Calculated properties

Formula	Symmetry	Method	Remark	Result
Mg₂Sc₂Ir₄B	I4/mmm, no. 139	PET-OMat-S (machine-learned potential)	-	elastic stiffness c44 35.25 GPa; VRH Poisson's ratio 0.324; polycrystalline longitudinal sound velocity 4.546 km/s; polycrystalline transverse sound velocity 2.319 km/s; elastic Debye temperature θ_D 310.8 K
MgLaScIn	F-43m	DFT-HSE06	-	elastic stiffness c44 55.96 GPa; VRH Poisson's ratio 0.257
InMnSn	P4/nmm, no. 129	PET-OMat-S (machine-learned potential)	-	elastic stiffness c44 28.90 GPa; VRH Poisson's ratio 0.266; polycrystalline longitudinal sound velocity 3.568 km/s; polycrystalline transverse sound velocity 2.014 km/s; elastic Debye temperature θ_D 240.7 K
Bi₂ScAlO₆	R3̄, no. 148	PET-OMat-S (machine-learned potential)	-	elastic stiffness c44 64.36 GPa; VRH Poisson's ratio 0.240; polycrystalline longitudinal sound velocity 5.376 km/s; polycrystalline transverse sound velocity 3.144 km/s; elastic Debye temperature θ_D 446.8 K
Zr₂TiC	P6̄m2, no. 187	SevenNet-0 (machine-learned potential)	-	elastic stiffness c44 14.14 GPa; VRH Poisson's ratio 0.372; polycrystalline longitudinal sound velocity 4.913 km/s; polycrystalline transverse sound velocity 2.217 km/s; elastic Debye temperature θ_D 286.1 K
CdGaSn₂	P4/mmm, no. 123	DFT-PBEsol	-	elastic stiffness c44 7.18 GPa; direction-averaged ω_p 9.806 eV; ħω_p,ab 10.43 eV; unscreened plasma frequency along c 8.425 eV; product of resistivity and electron mean free path, averaged over directions 7.316 10⁻¹⁶ Ω m²; bulk resistivity × MFP, basal plane 6.453 10⁻¹⁶ Ω m²
Sc₃LuO₆	P3m1, no. 156	DFT-PBEsol	-	elastic stiffness c44 94.02 GPa
Hg2Zn3S3Se2	R3m	DFT-PBEsol	-	elastic stiffness c44 19.88 GPa; VRH Poisson's ratio 0.341; polycrystalline longitudinal sound velocity 3.850 km/s; polycrystalline transverse sound velocity 1.893 km/s; elastic Debye temperature θ_D 223.4 K
Ti6Si2P	P-62m	PET-OMat-S (machine-learned potential)	-	elastic stiffness c44 97.38 GPa; VRH Poisson's ratio 0.255; polycrystalline longitudinal sound velocity 7.657 km/s; polycrystalline transverse sound velocity 4.392 km/s; elastic Debye temperature θ_D 583.9 K
MnZn₃Se₄	P4̄2m, no. 111	DFT-PBEsol	-	elastic stiffness c44 31.78 GPa; max. Γ phonon freq. (computed cell) 246.6 cm-1; largest local spin magnetic moment μ_spin 4.165 Bohr magnetons; VRH Poisson's ratio 0.333; polycrystalline longitudinal sound velocity 4.249 km/s; polycrystalline transverse sound velocity 2.128 km/s
Y₃NiAg₂	P4/mmm, no. 123	MACE-MPA-0 (machine-learned potential)	-	elastic stiffness c44 25.48 GPa; VRH Poisson's ratio 0.322; polycrystalline longitudinal sound velocity 3.951 km/s; polycrystalline transverse sound velocity 2.025 km/s; elastic Debye temperature θ_D 238.3 K
CdMn2ZrO6	R3	MACE-MPA-0 (machine-learned potential)	-	elastic stiffness c44 37.08 GPa; VRH Poisson's ratio 0.346; polycrystalline longitudinal sound velocity 6.088 km/s; polycrystalline transverse sound velocity 2.951 km/s; elastic Debye temperature θ_D 430.3 K
Mg4SiGeO8	F-43m	DFT-PBEsol	-	elastic stiffness c44 119.0 GPa; VRH Poisson's ratio 0.243; polycrystalline longitudinal sound velocity 8.949 km/s; polycrystalline transverse sound velocity 5.213 km/s; elastic Debye temperature θ_D 805.6 K
Au₄CaSb₂	R3̄m, no. 166	PET-OMAD-S (machine-learned potential)	-	elastic stiffness c44 0.47 GPa; VRH Poisson's ratio 0.456
TaNbCrRu	P4mm, no. 99	MACE-MPA-0 (machine-learned potential)	-	elastic stiffness c44 70.06 GPa; VRH Poisson's ratio 0.335; polycrystalline longitudinal sound velocity 5.701 km/s; polycrystalline transverse sound velocity 2.843 km/s; elastic Debye temperature θ_D 381.6 K
Al4P2AsSb	P3m1	GFN1-xTB (tight binding)	-	elastic stiffness c44 16.60 GPa; VRH Poisson's ratio 0.354; empirically estimated Vickers hardness 3.407 GPa; polycrystalline longitudinal sound velocity 5.393 km/s; polycrystalline transverse sound velocity 2.565 km/s; elastic Debye temperature θ_D 305.7 K
RbRhSe₂	R3̄m, no. 166	MACE-MPA-0 (machine-learned potential)	-	elastic stiffness c44 23.44 GPa; VRH Poisson's ratio 0.283; polycrystalline longitudinal sound velocity 3.749 km/s; polycrystalline transverse sound velocity 2.063 km/s; elastic Debye temperature θ_D 234.4 K
Y₃Si₂	P4/mbm, no. 127	PET-OMat-S (machine-learned potential)	-	elastic stiffness c44 61.09 GPa; VRH Poisson's ratio 0.262; polycrystalline longitudinal sound velocity 5.312 km/s; polycrystalline transverse sound velocity 3.015 km/s; elastic Debye temperature θ_D 347.3 K
Tl₂TeS₄	I4/m, no. 87	DFT-PBEsol	-	elastic stiffness c44 3.69 GPa; max. Γ phonon freq. (computed cell) 311.4 cm-1; VRH Poisson's ratio 0.254; polycrystalline longitudinal sound velocity 2.251 km/s; polycrystalline transverse sound velocity 1.292 km/s; elastic Debye temperature θ_D 143.2 K
Hf₃ZrMo₂N₆	P6̄m2, no. 187	MACE-MPA-0 (machine-learned potential)	-	elastic stiffness c44 115.1 GPa; VRH Poisson's ratio 0.308; polycrystalline longitudinal sound velocity 6.037 km/s; polycrystalline transverse sound velocity 3.180 km/s; elastic Debye temperature θ_D 472.4 K
BaCuSn₃	I4mm, no. 107	MACE-MPA-0 (machine-learned potential)	-	elastic stiffness c44 21.23 GPa; VRH Poisson's ratio 0.344; polycrystalline longitudinal sound velocity 3.215 km/s; polycrystalline transverse sound velocity 1.569 km/s; elastic Debye temperature θ_D 173.8 K
Cd₇S₂Se₃Te₂	R3m, no. 160	DFT-PBEsol	-	elastic stiffness c44 12.81 GPa; VRH Poisson's ratio 0.364; polycrystalline longitudinal sound velocity 3.549 km/s; polycrystalline transverse sound velocity 1.643 km/s; elastic Debye temperature θ_D 179.9 K
Ni₄Cu₃	R3, no. 146	SevenNet-0 (machine-learned potential)	-	elastic stiffness c44 52.16 GPa; VRH Poisson's ratio 0.358; polycrystalline longitudinal sound velocity 5.403 km/s; polycrystalline transverse sound velocity 2.539 km/s; elastic Debye temperature θ_D 380.5 K
ScInN	R3̄m, no. 166	SevenNet-0 (machine-learned potential)	-	elastic stiffness c44 1.97 GPa; VRH Poisson's ratio 0.399; polycrystalline longitudinal sound velocity 3.304 km/s; polycrystalline transverse sound velocity 1.352 km/s; elastic Debye temperature θ_D 166.8 K
chalcopyrite magnesium silicon diphosphide	-	DFT-PBEsol	-	elastic stiffness c44 50.03 GPa; VRH Poisson's ratio 0.315; polycrystalline longitudinal sound velocity 7.188 km/s; polycrystalline transverse sound velocity 3.739 km/s; elastic Debye temperature θ_D 453.6 K
Co2NiSn4	R-3m	MACE-MPA-0 (machine-learned potential)	-	elastic stiffness c44 57.37 GPa; VRH Poisson's ratio 0.325; polycrystalline longitudinal sound velocity 4.277 km/s; polycrystalline transverse sound velocity 2.179 km/s; elastic Debye temperature θ_D 274.9 K
CaRu₂Sb₂	I4/mmm, no. 139	PET-OMat-S (machine-learned potential)	-	elastic stiffness c44 23.02 GPa; VRH Poisson's ratio 0.320; polycrystalline longitudinal sound velocity 4.208 km/s; polycrystalline transverse sound velocity 2.166 km/s; elastic Debye temperature θ_D 256.8 K
Hg₄ZnSeTe₄	R3m, no. 160	PET-OMAD-S (machine-learned potential)	-	elastic stiffness c44 11.05 GPa; VRH Poisson's ratio 0.365; polycrystalline longitudinal sound velocity 2.826 km/s; polycrystalline transverse sound velocity 1.304 km/s; elastic Debye temperature θ_D 137.6 K
Mg₂HgZnTe₄	P4̄m2, no. 115	PET-MAD-S 1.6 (machine-learned potential)	-	elastic stiffness c44 20.93 GPa; VRH Poisson's ratio 0.328; polycrystalline longitudinal sound velocity 3.358 km/s; polycrystalline transverse sound velocity 1.698 km/s; elastic Debye temperature θ_D 177.1 K
Pd₄Ag₃Au	R3̄m, no. 166	EAM (force field)	-	elastic stiffness c44 34.85 GPa; max. Γ phonon freq. (computed cell) 207.8 cm-1; excess enthalpy over a mechanical mixture of R3̄m PdAg and R3̄m PdAu -1.931 meV per atom; VRH Poisson's ratio 0.383; polycrystalline longitudinal sound velocity 4.097 km/s; polycrystalline transverse sound velocity 1.787 km/s
TiPtAl2	P4/mmm	EAM (force field)	doubtful: it relaxed to a cell whose proportions differ from the given one's by over 8%	elastic stiffness c44 41.71 GPa; VRH Poisson's ratio 0.372; polycrystalline longitudinal sound velocity 4.743 km/s; polycrystalline transverse sound velocity 2.143 km/s; elastic Debye temperature θ_D 285.0 K
Cd₅HgTe₆	P3m1, no. 156	Stillinger-Weber (force field)	-	elastic stiffness c44 17.17 GPa; VRH Poisson's ratio 0.306; polycrystalline longitudinal sound velocity 3.299 km/s; polycrystalline transverse sound velocity 1.743 km/s; elastic Debye temperature θ_D 179.2 K